Compound & Space group & Case & Functional & ΔE_PBE vs. competing-phase mixture [meV per atom] \\
\hline
monoclinic YLuO₃ & Cm, No. 8 & compare: mixture & PBE against the same mixture & 46 \\
tetragonal NiCo₂MgC & P4/mmm, No. 123 & compare: mixture & PBE against the same mixture & -15 \\
rhombohedral TaTi₄HgF₄ & R3m, No. 160 & compare: mixture & PBE against the same mixture & 49 \\
tetragonal Ti₄O₅ & I4/m, No. 87 & compare: mixture & PBE against the same mixture & 42 \\
hexagonal TaYN₂ & P6₃/mmc, No. 194 & compare: mixture & PBE against the same mixture & 1 \\
rhombohedral CsGeF₃ & R3m, No. 160 & compare: mixture & PBE against the same mixture & 32 \\
orthorhombic Ag₂Cs₃O₄ & Cmcm, No. 63 & compare: mixture & PBE against the same mixture & 33 \\
Mg3BeSe4 & I-42m & compare: mixture & PBE against the same mixture & 35 \\
cubic magnesium peroxide & - & compare: mixture & PBE against the same mixture & 117 \\
orthorhombic Pb₂S₃ & Pnma, No. 62 & compare: mixture & PBE against the same mixture & 146 \\
NaC6 & P63/mmc & compare: mixture & PBE against the same mixture & 37 \\
triclinic CdBiNa₃O₅ & P1̄, No. 2 & compare: mixture & PBE against the same mixture & 0.0 \\
hexagonal Ir₃LaB₂ & P6/mmm, No. 191 & compare: mixture & PBE against the same mixture & 32 \\
orthorhombic RbCN & Imm2, No. 44 & compare: mixture & PBE against the same mixture & 89 \\
hexagonal OsZrP & P6̄2m, No. 189 & compare: mixture & PBE against the same mixture & 14 \\